crystal; symmetry; case; method; result
RuCoGeSi; -; film with its surfaces parallel to the (100) planes, thickness ≈ 14 Å, indices referred to the ordered cell, Pd substituted for the outermost Ge; GGA-PBE; "density of states within about 0.2 eV of the Fermi level 0.728 states/eV per atom; spin polarisation near the Fermi level -17.36 %; largest spin moment on one atom 1.177 μB"
FeB-type YNi; Pnma; (010) surface, 8.1 Å film; GGA-PBEsol; density of states within about 0.2 eV of the Fermi level 0.755 states/eV per atom
In2BAs3; P3m1; -; PBE+D3(BJ); density of states within about 0.2 eV of the Fermi level 0.068 states/eV per atom
NbIrSi; Pnma; (100)-oriented surface, t_film = 12.8 Å; GGA-PBEsol; density of states within about 0.2 eV of the Fermi level 0.441 states/eV per atom